H loss from SiH2N(C(CH3)(NCH3))(CH3)* to give SiHN(C(CH3)(NCH3))(CH3)* + H* on the Ru/Si-terminated (110) facet of RuSi (CsCl prototype) was studied in rev-vdW-DF2, where its Si-H distance in the transition state (breaking bond) equals 3.58 Å, its magnitude of the transition state's imaginary frequency (rigid slab) equals 473 cm-1, its net Bader charge on the adsorbate in the transition state equals -0.13 e and its zero-point correction to the forward barrier equals -0.09 eV.
Within rev-vdW-DF2, the reaction SiH* → H* + Si* on Co(0001) (remark: the saddle is mainly another motion than the bond's breaking) is found to have a Si-H distance in the transition state (breaking bond) of 1.54 Å, a magnitude of the transition state's imaginary frequency (rigid slab) of 599 cm-1, a net Bader charge on the adsorbate in the transition state of 0.19 e and a zero-point correction to the forward barrier of -0.05 eV.
loss of one H atom from adsorbed SiHOCH3 to the surface, forming SiOCH3* and H*, on Si-terminated TaSi2(10-12) was studied in rev-vdW-DF2, where its Si-H distance in the transition state (breaking bond) equals 2.00 Å, its magnitude of the transition state's imaginary frequency (rigid slab) equals 295 cm-1, its net Bader charge on the adsorbate in the transition state equals -0.39 e and its zero-point correction to the forward barrier equals -0.06 eV.
Within rev-vdW-DF2, Si2H6* → SiH3SiH2* + H* on O-precovered, Si-terminated tetragonal MoSi2(112) (7.3 O/nm²) (lateral cell area: 1.24 nm²) (remark: the layer has a lower arrangement that the search missed; the surface itself rearranges; counts from the reactant's rearranged layer; may include a further rebuilding of the surface; a lower path may have been missed) is found to have a Si-H distance in the transition state (breaking bond) of 1.85 Å, a magnitude of the transition state's imaginary frequency (rigid slab) of 577 cm-1, a net Bader charge on the adsorbate in the transition state of -0.21 e and a zero-point correction to the forward barrier of -0.06 eV.
Within rev-vdW-DF2, the step from Si2H6* + Cl* to SiH3SiH2* + HCl* on the C49-TiSi2(021) slab terminated by silicon (axes chosen so that b > c > a) (remark: DFT didn't follow the whole path) is found to have a Si-H distance in the transition state (breaking bond) of 2.20 Å, a H-Cl distance in the transition state (forming bond) of 1.64 Å, a magnitude of the transition state's imaginary frequency (rigid slab) of 766 cm-1, a net Bader charge on the adsorbate in the transition state of -0.50 e and a zero-point correction to the forward barrier of -0.13 eV.
the reaction SiH3N(CH3)2* → SiH2N(CH3)2* + H* on Si-terminated ZrSi2(021) (axes c < a < b) was studied in rev-vdW-DF2 (remark: DFT didn't follow the whole path), where its Si-H distance in the transition state (breaking bond) equals 1.60 Å, its magnitude of the transition state's imaginary frequency (rigid slab) equals 95 cm-1, its net Bader charge on the adsorbate in the transition state equals -0.35 e and its zero-point correction to the forward barrier equals 0.00 eV.
Within rev-vdW-DF2, SiH2Cl* → SiHCl* + H* on the Ni/Si-terminated NiSi(010) surface (lattice parameters b < a < c) (remark: the barrier may be too low, as DFT didn't follow the whole path) is found to have a Si-H distance in the transition state (breaking bond) of 2.59 Å, a magnitude of the transition state's imaginary frequency (rigid slab) of 382 cm-1, a net Bader charge on the adsorbate in the transition state of -0.07 e and a zero-point correction to the forward barrier of -0.08 eV.
Within rev-vdW-DF2, adsorbed Si3H8 + adsorbed F → adsorbed SiH3SiH2SiH2 + adsorbed HF on Si-terminated tetragonal WSi2(112) is found to have a Si-H distance in the transition state (breaking bond) of 1.84 Å, a H-F distance in the transition state (forming bond) of 1.25 Å, a magnitude of the transition state's imaginary frequency (rigid slab) of 1051 cm-1, a net Bader charge on the adsorbate in the transition state of -0.53 e and a zero-point correction to the forward barrier of -0.09 eV.
the bond scission of adsorbed SiHCH3 that gives SiCH3* and H* on molybdenum (110) was studied in rev-vdW-DF2 (remark: the saddle is mainly another motion than the bond's breaking), where its Si-H distance in the transition state (breaking bond) equals 1.74 Å, its magnitude of the transition state's imaginary frequency (rigid slab) equals 471 cm-1, its net Bader charge on the adsorbate in the transition state equals -0.35 e and its zero-point correction to the forward barrier equals -0.03 eV.
Within rev-vdW-DF2, the decomposition Si2H6* → SiH3SiH2* + H* over Si-terminated PtSi(011), indexed with b < a < c is found to have a Si-H distance in the transition state (breaking bond) of 1.71 Å, a magnitude of the transition state's imaginary frequency (rigid slab) of 352 cm-1, a net Bader charge on the adsorbate in the transition state of -0.17 e and a zero-point correction to the forward barrier of -0.08 eV.
the loss of one H atom from adsorbed SiH3F to the Co/Si-terminated CoSi(100) surface, leaving SiH2F* and H* was studied in rev-vdW-DF2 (remark: it probably has a faster way to split), where its Si-H distance in the transition state (breaking bond) equals 2.46 Å, its magnitude of the transition state's imaginary frequency (rigid slab) equals 382 cm-1, its net Bader charge on the adsorbate in the transition state equals -0.29 e and its zero-point correction to the forward barrier equals -0.09 eV.
the reaction SiH* → H* + Si* on Si-terminated MnP-type RhSi(011) (axes b < a < c) was studied in rev-vdW-DF2, where its Si-H distance in the transition state (breaking bond) equals 1.58 Å, its magnitude of the transition state's imaginary frequency (rigid slab) equals 518 cm-1, its net Bader charge on the adsorbate in the transition state equals 0.27 e and its zero-point correction to the forward barrier equals -0.05 eV.
the reaction SiHF* → SiF* + H* on Ir(111) was studied in rev-vdW-DF2 (remark: the saddle is mainly another motion than the bond's breaking), where its Si-H distance in the transition state (breaking bond) equals 1.52 Å, its magnitude of the transition state's imaginary frequency (rigid slab) equals 105 cm-1, its net Bader charge on the adsorbate in the transition state equals 0.82 e and its zero-point correction to the forward barrier equals -0.02 eV.
loss of one H atom from adsorbed SiH2I to the surface, forming SiHI* and H*, on Si-terminated CoSi2(111) was studied in rev-vdW-DF2, where its Si-H distance in the transition state (breaking bond) equals 2.11 Å, its magnitude of the transition state's imaginary frequency (rigid slab) equals 196 cm-1, its net Bader charge on the adsorbate in the transition state equals -0.35 e and its zero-point correction to the forward barrier equals -0.05 eV.
cyclo[CH(SiH)CHCHCHCH](ads) → cyclo[CH(Si)CHCHCHCH](ads) + H(ads) over Si-terminated NbSi2 (10-12) was studied in rev-vdW-DF2, where its Si-H distance in the transition state (breaking bond) equals 1.97 Å, its magnitude of the transition state's imaginary frequency (rigid slab) equals 358 cm-1, its net Bader charge on the adsorbate in the transition state equals -1.29 e and its zero-point correction to the forward barrier equals -0.04 eV.
loss of one H atom from adsorbed SiH2F to the surface, forming SiHF* and H*, on Si-terminated NiSi2(111) was studied in rev-vdW-DF2, where its Si-H distance in the transition state (breaking bond) equals 1.75 Å, its magnitude of the transition state's imaginary frequency (rigid slab) equals 110 cm-1, its net Bader charge on the adsorbate in the transition state equals -0.36 e and its zero-point correction to the forward barrier equals -0.06 eV.